Computed values

PBEsol run on Ca2PtAu [P4/mmm] finished: elastic stiffness coefficient c33 = 93.02 GPa, elastic stiffness coefficient c44 = 34.51 GPa, Drude ħω_p (rms average over x, y and z) = 5.745 eV, intraband plasma frequency ω_p (E ∥ ab) = 5.785 eV, free-carrier plasma energy in the c direction = 5.664 eV, orientation-averaged ρλ product = 12.87 10⁻¹⁶ Ω m²